Calculated properties

compound & symmetry & case & theory & remark & result \\
\hline
thermal ALD of TiSi2 on Si-terminated C54-TiSi2(111) from Ti(N(CH3)2)3Cp, then SiCl4, then H2 & - & doses: 10 Pa for 2 s then 100 Pa for 10 s then 100 Pa for 10 s, with 5 s purges & a mean-field microkinetic model on rev-vdW-DF2 (worse than guessing on published processes) & this model missed its lab check; the model has no sink for the precursor's carbon, so any that stays limits growth; saturation is unsure, as dense layers rebuild the surface; no growth of TiSi2, with solid TiN favoured; that may be false, as this functional puts deposition too far uphill; not yet steady & net Si growth per cycle (200 °C) 0.0091 atoms/nm²; net Ti growth per cycle (200 °C) -0.0086 atoms/nm² \\
amorphous oxide of In and Zn in the atomic ratio 5:1 & - & O atom (bonded to 3 In; 2.90 Å from the defect) at an O vacancy (charge +2; the missing O was bonded to 4 In; nearest metals In at 2.3 Å, In at 2.5 Å, In at 2.6 Å, In at 2.7 Å and Zn at 3.2 Å) & r2SCAN & such values missed their lab check; a learned potential made the glass & quadrupole coupling C_Q of ¹⁷O 6.46 MHz; field-gradient asymmetry η 0.73 \\
amorphous Al2O3 surface with an OH density of 7.2 nm⁻² & - & full inhibitor layer of imidazole (bound by imidazole → imidazole*), 1.11 nm² slab cell, inhibitor loading 1.8 molecules/nm² & r2SCAN+rVV10 & this method missed its lab check on layers' densities and losses; one more molecule would fit; one patch of a glass that a learned potential made; the slab has a lower form & mean reaction energy per molecule -1.31 eV; reaction energy of putting back the most weakly held molecule -1.12 eV \\
PH3 adsorbed on the clean In0.5Ga0.5As(110) surface & - & molecular adsorption, coverage 0.69 nm⁻² & r2SCAN+rVV10 & this method missed its lab check; the alloy is an ordered stand-in & adsorption energy (negative if bound) -0.80 eV \\
elementary step CH3C(CH2)N* → CH3CCH2* + N* over the nitrogen-terminated (10-11) facet of ε-phase TaN & - & - & RPBE//rev-vdW-DF2 & not checked against measurements & reaction energy (each species adsorbed separately) -0.13 eV \\
MoSi2 & I4/mmm & C11b-type, [101] tensile loading, transverse and shear stresses relaxed & r2SCAN & past the first instability in r2SCAN & distance between the Mo-Si neighbours that the load stretches most (at 12.5% tensile strain) 2.963 Å; distance between the Mo-Si neighbours that the load stretches most (at 15% tensile strain) 3.052 Å; distance between the Mo-Si neighbours that the load stretches most (at 17.5% tensile strain) 3.143 Å \\
ordered Hf0.5Zr0.5O2 & Pc & complex of the O self-interstitial and the O self-interstitial, polar orthorhombic phase, Hf and Zr in alternate (001) planes, charge +1, spin 1/2, about C1 symmetry, nucleus: O with 1 O at 1.32 Å, 1 Zr at 2.18 Å and 1 Hf at 2.19 Å, part of the defect and with the most spin & DD-PBE0 on HSE06 geometries & this charge is never the stable one; the sign means little, as η is near 1 & quadrupole coupling eQVzz/h of ¹⁷O 12.8 MHz \\
N at the asymmetric 70° grain boundary (10 -6 -4 1)/(8 -6 -2 -9) in hcp Ru & - & lowest arrangement found, 3.97 solute atoms per nm² & RPBE & not checked against measurements; the solute changed the boundary's structure; a lower structure may exist & segregation energy from its most stable site in bulk Ru (negative if bound) (mean per solute atom) -1.85 eV \\
amorphous indium gallium zinc oxide with an atomic ratio of In:Ga:Zn = 3:1:2 & - & O atom (of a hydroxyl; neighbours Zn at 2.02 Å (which has 4 O), In at 2.24 Å (5 O); H at 0.985 Å; 0.98 Å from the defect) at interstitial H (charge -1; as a hydroxyl; nearest metals Zn at 2.4 Å, Zn at 2.4 Å, Zn at 2.6 Å, In at 2.6 Å and In at 2.7 Å) & r2SCAN & not checked against measurements; a learned potential made the glass; it may ionize in a larger cell; metals trap two of the electrons, and in HSE06 such forms are almost never as stable as charge +1; without the cell's charged background, about 0.2 eV higher per unit of positive charge; with the core hole its sign may differ & initial-state O 1s binding-energy shift (relative to its element's mean in the defect-free film) 0.48 eV; initial-state O 1s binding-energy shift (relative to the same atom without the defect) 0.59 eV \\
BCl2CH2CH3···Al(C2H5)2Cl product complex formed by gas-phase ligand exchange between BCl3 and Al(C2H5)3 & - & singlet state & PBE0-D3(BJ)//ωB97X-D3(BJ) & not checked against measurements & enthalpy at 298 K relative to the separated reactants -179.2 kJ/mol \\
neutral Cs atom interacting with a neutral Tl atom in vacuum & - & lowest-energy state found, zero impact parameter, as a function of c.m. collision energy & scalar-relativistic MP2 & not checked against measurements & distance of closest approach (at 300 eV) 1.058 Å; distance of closest approach (at 1000 eV) 0.792 Å; distance of closest approach (at 3000 eV) 0.580 Å \\
reaction CH3N(CH)CH3* + O* → CH3N(C)CH3* + OH* on the W(110) surface & - & - & harmonic transition-state theory on RPBE//rev-vdW-DF2 & - & log10 of the forward rate constant in s⁻¹ (200 °C, per site at unit coverages) 1.5; log10 of the forward rate constant in s⁻¹ (300 °C, per site at unit coverages) 3.6; log10 of the forward rate constant in s⁻¹ (400 °C, per site at unit coverages) 5.0; log10 of the backward rate constant in s⁻¹ (300 °C, per site at unit coverages) 9.1 \\
aqueous cleavage of the B-N bond of B(NH2)(OH)-NHB(NH2)2 (a cluster model of boron nitride) by HF with H3O⁺ & - & associative mechanism, 3 additional explicit waters, preformed etchant complex at 1 mol/L & LC-ωPBE-D3(BJ)/SMD//B3LYP-D4 & this method missed its lab check & Gibbs energy of the reactant complex relative to the separated reactants (25 °C) -20.7 kJ/mol; Gibbs energy of the first transition state relative to the separated reactants (B-F forms, 25 °C) -13.4 kJ/mol; Gibbs energy of the first intermediate relative to the separated reactants (adduct, 25 °C) -71.5 kJ/mol; Gibbs energy of the second transition state relative to the separated reactants (3 H transfers, 25 °C) -27.1 kJ/mol; Gibbs energy of the second intermediate relative to the separated reactants (adduct, 25 °C) -84.9 kJ/mol; Gibbs energy of the product complex relative to the separated reactants (25 °C) -102.5 kJ/mol \\
MoP & P-6m2 & - & r2SCAN & not checked against measurements & bulk ballistic conductance per area at 300 K (along [2-1-10]) 0.600 ×10¹⁵ S/m² \\
a-SiO2 (4.1 OH/nm²) & - & band of the C-H stretch of CH2 bonded to C and N (the higher in wavenumber of 2 such; one mode per cell) at the reacting site before the step O-H* + O-Hf(NEtMe)3* → (O)2Hf(NEtMe)2* + HNEtMe (earlier: Hf(NEtMe)4 binds at O-H and loses NEtMe as HNEtMe), lateral cell size 1.5 nm² & PBEsol & not checked against measurements; one small patch, and a learned potential made the glass & infrared intensity (per cell, field normal to the surface) 2.7 km/mol \\
acid dissociation [Al(C2O4)(H2O)4]⁺ ⇌ [Al(C2O4)(OH)(H2O)3] + H⁺ in water & - & ligand, in any protonation state: oxalate & ωB97M-V/SMD//B3LYP-D4 with 12 explicit outer waters plus a DLPNO-CCSD(T) correction found without them & the same calculation in ωB97M-V/SMD missed its lab check; the method's mean absolute error on like measurements is 1.9 log units & pKa at 25 °C 8.6 \\